With DFT (r2SCAN), we obtain for the (010) surface of V2TaMoC4 (C2/m) (6.0 Å film) a mean density of states in a window of roughly ±0.2 eV centred on E_F of 0.608 states/eV per atom.
With PET-OMat-S (machine-learned potential), we obtain for MgCd2ZnTe4 (Cm) a G_VRH of 14.22 GPa, an E_Hill of 37.69 GPa, an isotropic Poisson ratio (VRH) of 0.326, a polycrystalline P-wave velocity of 3.310 km/s, a transverse acoustic velocity v_T in polycrystalline form of 1.683 km/s and a Debye characteristic temperature from elastic data of 173.2 K.